At the DFT-PBEsol level, NbWMo(110) (space group I4mm) (11.2 Å film) shows a work function of 4.57 eV.
At the r2SCAN+rVV10 level, LaAgSeTe (space group R-3m) shows a volume of 29.2 Å³/atom.
At the DFT-HSE06 level, MnCo5Ga2(100) (space group I4/mmm) (8.0 Å film) shows a density of states within about 0.2 eV of the Fermi level of 0.228 states/eV per atom, a spin polarisation near the Fermi level of 9.98 % and a largest spin moment on one atom of 4.035 μB.
At the SevenNet-0 (machine-learned potential) level, PbCdOCl2 (space group P21/c) shows a shear modulus (Hill average) of 9.97 GPa, a Young's modulus (Hill average) of 25.93 GPa, a Poisson's ratio (Hill average) of 0.300, a longitudinal speed of sound in a polycrystal of 2.507 km/s, a transverse speed of sound in a polycrystal of 1.339 km/s and an elastic Debye temperature of 153.8 K.
At the DFT-r2SCAN level, Sn substituting for V in γ-VH2 (space group Fm-3m) (1 in 16) (remark: doubtful) shows a density of states within about 0.4 eV of the Fermi level of 0.371 states/eV per atom, a spin polarisation near the Fermi level of -17.52 % and a net spin moment of the cell of 16.28 μB.
According to DFT-PBEsol, a substitutional Na impurity at the Ta site (site 1 of 2) in SrTa4O11 (space group P6322) (1 in 8) has a theoretical widest gap near the Fermi level of 3.491 eV and a theoretical gap between filled and empty levels of 0.000 eV.
At the DFT-HSE06 level, a substitutional Y impurity at the La site in La2ScPd4Sb3 (space group C222) (1 in 6) shows a density of states within about 0.4 eV of the Fermi level of 0.366 states/eV per atom.
According to DFT-PBEsol, YSi2 (space group Fddd) has a density of states within about 0.4 eV of the Fermi level of 0.414 states/eV per atom.
At the DFT-r2SCAN level, ZnIn3AsTe4 (space group P1) shows a lattice constant a of 6.201 Å, a lattice constant b of 7.570 Å and a lattice constant c of 7.599 Å.
According to DFT-r2SCAN, a neutral F interstitial in MnO2 (space group Fd-3m) (24-atom cell) (remark: not the ground state) has a net spin moment of the cell of 25 μB and a largest spin moment on one atom of 2.729 μB.
According to DFT-PBEsol, the (101) surface of MnFe2Ni3 (space group P4/mmm) (7.2 Å film) (remark: doubtful) has a mean distance to the nearest neighbour of 2.413 Å, a distance between the film's outermost nuclei of 6.235 Å and a shortest distance between two atoms of 2.352 Å.
At the PBEsol+DMFT level, Zr3PtPd2Zn3 (space group P-62m) shows a largest lasting moment of a d shell in the paramagnet of 0.023 μB, a largest instantaneous moment of a d shell of 0.785 μB and a mass enhancement of the quasiparticles of 1.002.
At the r2SCAN+D3(BJ) level, Ti substituting for Bi in rhombohedral Bi2Se3 (space group R-3m) (1 in 14) shows a theoretical gap between filled and empty levels of 0.038 eV.
According to DFT-PBEsol, Zr2AgAl2(100) (space group P4/mbm) (6.6 Å film) has a density of states within about 0.2 eV of the Fermi level of 1.047 states/eV per atom.
At the DFT-r2SCAN level, Ca3MoO6 (space group R-3) shows a volume of 13.9 Å³/atom.
At the DFT-PBEsol level, a neutral missing Sr atom (site 2 of 2) in ordered Sr0.8Ca0.2Te (space group I4/mmm) (30-atom cell, from the pure elements) shows a defect formation energy of 5.83 eV.
At the DFT-PBEsol level, NaCaCoH6 (space group F-43m) shows a static permittivity of 9.1.
At the DFT (LDA) level, Ga14PbAl10N25 (space group P1) shows a largest spin moment on one atom of 0.125 μB.
At the DFT-HSE06 level, Y6BS5(010) (space group C2/m) (11.6 Å film) shows a work function of 2.30 eV.
At the GAM level, TlCO2H(001) (space group Pnna) (11.7 Å film) shows an electron affinity of 3.16 eV.
According to DSH, a neutral Cd vacancy (next to 2 S, 1 Se and 1 Te) in Cd6S2Se3Te (space group P31m) (36-atom cell) (remark: doubtful) has a net spin moment of the cell of 2 μB.
At the DFT-PBEsol level, a (100)-oriented slab of Na2Tl3Br5 (about 13 Å thick (on the ordered crystal's own axes), with Cs for the outermost Tl) shows a theoretical smallest direct gap of 3.140 eV.
At the DFT-r2SCAN level, a neutral missing Ge atom in MgLa2Ge2 (space group P4/mbm) (30-atom cell, from the pure elements) shows a defect formation energy of 2.49 eV.
According to rev-vdW-DF2, a sheet of CaPS3 (space group C2/m) (2 layers) has a share of 589 nm light that the free film absorbs of 0.000 % and a share of 193 nm light that the free film absorbs of 21.96 %.
According to r2SCAN+D3(BJ)-ATM, Re substituting for Au in NbAu2 (space group P6/mmm) (5.56% Re) has a density of states within about 0.4 eV of the Fermi level of 0.430 states/eV per atom.
At the DFT-r2SCAN level, CaZnSi(11-20) (space group P63/mmc) (4.2 Å film) shows a surface energy of 1.12 J/m2.
According to DFT-r2SCAN, MnFe2Pt8(100) (space group C2/m) (13.3 Å film) has a work function of 4.54 eV.
According to DFT-r2SCAN, a neutral Hf vacancy in ScHfPt4Si2 (space group Amm2) (32-atom cell, from the pure elements) has a defect formation energy of 3.38 eV.
At the WC level, CuPt-ordered InP0.5As0.5 (remark: doubtful: the gap is so narrow that the bands may be crossed or inverted) shows a theoretical smallest direct gap of 0.044 eV.
At the DFT-HSE06 level, a neutral missing Se atom in Zn7S5Se2 (space group Imm2) (28-atom cell) shows a theoretical widest gap near the Fermi level of 2.436 eV and a theoretical gap between filled and empty levels of 2.436 eV.
At the r2SCAN+SOC level, SrAg2GeS4(001) (space group I222) (3.8 Å film) shows an electron affinity of 3.46 eV.
At the DFT-HSE06 level, Mg substituting for Ti in TiMo2Al8 (space group Cm) (1 in 5) shows a substitution energy of 1.54 eV.